First-principles data

When In7P4As3 (Cm) is calculated with GFN1-xTB (tight binding), the G_VRH is 19.17 GPa, the Young's modulus (Voigt–Reuss–Hill average) is 52.06 GPa, the Poisson's ratio (Voigt–Reuss–Hill average) is 0.358 and the HV (empirical estimate) is 2.895 GPa. We ran PET-OMat-S+D3(BJ) (machine-learned potential) on RhAsP (P21) and found that its G_VRH is 84.73 GPa, its Young's modulus (Voigt–Reuss–Hill average) is 216.2 GPa, its Poisson's ratio (Voigt–Reuss–Hill average) is 0.276, its aggregate compressional wave velocity VP is 6.154 km/s, its transverse sound velocity vt of the polycrystalline aggregate is 3.423 km/s and its Debye temperature (elastic) is 450.6 K. We ran DFT-PBEsol on AgAlSiTe3Se (P1) and found that its G_VRH is 19.02 GPa, its Young's modulus (Voigt–Reuss–Hill average) is 48.10 GPa, its ω_max(Γ) of the simulation cell is 378.4 cm-1, its formation energy referenced to the I-4 phases of AgAlSiTe4 and AgAlSiSe4 is 8.847 meV/atom, its Poisson's ratio (Voigt–Reuss–Hill average) is 0.264 and its aggregate compressional wave velocity VP is 3.361 km/s. We ran DFT-PBEsol on Cs2CdSbH (P21/m) and found that its G_VRH is 6.89 GPa, its Young's modulus (Voigt–Reuss–Hill average) is 17.71 GPa, its Poisson's ratio (Voigt–Reuss–Hill average) is 0.285, its aggregate compressional wave velocity VP is 2.250 km/s, its transverse sound velocity vt of the polycrystalline aggregate is 1.234 km/s and its Debye temperature (elastic) is 123.2 K.